Computed values

Calculations on WSb2O6 (#42) with DFT (r2SCAN) yield a shear elastic modulus of 41 GPa and a modulus of elasticity of 98 GPa.

Calculations on 4H-BaSrMn2O6 with r2SCAN+U yield a shear elastic modulus of 87 GPa and a modulus of elasticity of 215 GPa.

Calculations on ordered ZnGa0.5Al1.5 (#164) with DFT (r2SCAN) yield a shear elastic modulus of 21 GPa and a modulus of elasticity of 57 GPa.

Calculations on chalcopyrite In0.5Ga0.5P with r2SCAN+rVV10 yield a shear elastic modulus of 44 GPa and a modulus of elasticity of 112 GPa.

Calculations on Sr2AgCu2V3O12 (C2/c) with r2SCAN+U yield a shear elastic modulus of 39 GPa and a modulus of elasticity of 104 GPa.

Calculations on LiBaGaP2 (#119) with DFT (r2SCAN) yield a shear elastic modulus of 36 GPa and a modulus of elasticity of 89 GPa.

With r2SCAN+rVV10, we obtain for MgInGaTe2Se2 (#5) a shear elastic modulus of 17 GPa and a modulus of elasticity of 44 GPa.

With DFT (LDA), we obtain for antiperovskite Ti3TlN a shear elastic modulus of 61 GPa and a modulus of elasticity of 165 GPa.